HSE06 gives Ti4ZnGeC2 (space group P-6m2) an electronic density of states near the Fermi level (within about 0.4 eV) of 0.332 states/eV per atom.
PBEsol gives ZrB12 (space group Fm-3m) an electronic density of states near the Fermi level (within about 0.4 eV) of 0.100 states/eV per atom.
r2SCAN gives Cu-site Zn in Sr3Au4Cu2 (space group C2/m) (1 in 6) an electronic density of states near the Fermi level (within about 0.4 eV) of 0.392 states/eV per atom.
HSE06 predicts that BaIr2BP (space group I4mm) has an electronic density of states near the Fermi level (within about 0.4 eV) of 0.195 states/eV per atom.
SCAN+rVV10 predicts that Zr-site Na in ordered Zr0.5Ti0.5Te2 (space group P2/m) (1 in 4) has an electronic density of states near the Fermi level (within about 0.4 eV) of 0.387 states/eV per atom.
HSE06 gives Sn5Ge2Si5 (space group Pm) an electronic density of states near the Fermi level (within about 0.4 eV) of 0.056 states/eV per atom.
PBEsol predicts that Pd4Cd3Ag2 (space group Immm) has an electronic density of states near the Fermi level (within about 0.4 eV) of 0.340 states/eV per atom and a formation energy referenced to the I4/mmm phases of Pd4Ag5 and Pd4Cd5 of -44.84 meV per atom.
r2SCAN+SOC gives neutral Zn on the Sb site (site 2 of 3) in Y2ZnSb4 (space group P-4m2) (28-atom cell) an electronic density of states near the Fermi level (within about 0.4 eV) of 0.284 states/eV per atom.
PBEsol gives Y-site Na (15-fold site) in Y5Si3 (space group P6_3/mcm) (1 in 20) an electronic density of states near the Fermi level (within about 0.4 eV) of 0.666 states/eV per atom.
r2SCAN predicts that Lu6Zn5Si (space group Cmmm) has an electronic density of states near the Fermi level (within about 0.4 eV) of 0.553 states/eV per atom.
PBEsol gives MgTi2C (space group R-3m) an electronic density of states near the Fermi level (within about 0.4 eV) of 0.591 states/eV per atom.
PBEsol predicts that a neutral Nb-on-Ni antisite (site 5 of 5) in NbCrNi14 (space group P4/mmm) (32-atom cell) has an electronic density of states near the Fermi level (within about 0.4 eV) of 1.324 states/eV per atom, a spin polarization around the Fermi energy of 8.27 % and a maximum site-projected spin moment of 1.486 Bohr magnetons.
PBEsol predicts that a neutral N vacancy (site 3 of 3) in Sc6N5 (space group C2/m) (33-atom cell) has an electronic density of states near the Fermi level (within about 0.4 eV) of 0.303 states/eV per atom.
PBEsol predicts that Co-site Pd (11-fold site) in CaCo6As4 (space group P-6m2) (1 in 18) has an electronic density of states near the Fermi level (within about 0.4 eV) of 0.687 states/eV per atom.
r2SCAN predicts that Sb-site Ga (4-fold site) in Sr2Ag4BiSb3 (space group C222) (1 in 9) has an electronic density of states near the Fermi level (within about 0.4 eV) of 0.267 states/eV per atom.
LDA predicts that Ti2Ag (space group I4/mmm) has an electronic density of states near the Fermi level (within about 0.4 eV) of 0.831 states/eV per atom.
LDA predicts that K2NbCl6 (space group P-3m1) has an electronic density of states near the Fermi level (within about 0.4 eV) of 0.719 states/eV per atom.
HSE06 predicts that Ti-site Sb in C15 TiCr2 (25% Sb) has an electronic density of states near the Fermi level (within about 0.4 eV) of 0.397 states/eV per atom.
mBEEF predicts that Zr-site Sc in ZrPt5Sb (space group P4/mmm) (1 in 4) has an electronic density of states near the Fermi level (within about 0.4 eV) of 0.387 states/eV per atom.
PBEsol gives Mo substituting for Ge in Fe13Ge3 (space group Pm-3m) (1 in 6) an electronic density of states near the Fermi level (within about 0.4 eV) of 0.908 states/eV per atom, a spin polarization around the Fermi energy of 0.01 %, a total magnetic moment per cell of 48.49 Bohr magnetons and a maximum site-projected spin moment of 2.550 Bohr magnetons.
r2SCAN gives B-site Cl in YRh3B2 (space group P6/mmm) (1 in 12) an electronic density of states near the Fermi level (within about 0.4 eV) of 0.351 states/eV per atom.
r2SCAN+rVV10 gives Cr3Si-type Mo3Pt an electronic density of states near the Fermi level (within about 0.4 eV) of 0.971 states/eV per atom.
vdW-DF3-opt1 predicts that N-site P in Ta4Al2CN (space group P-3m1) (1 in 4) has an electronic density of states near the Fermi level (within about 0.4 eV) of 0.334 states/eV per atom.
mBEEF gives P-site S in Ti4CP2N (space group P-3m1) (1 in 8) an electronic density of states near the Fermi level (within about 0.4 eV) of 0.370 states/eV per atom.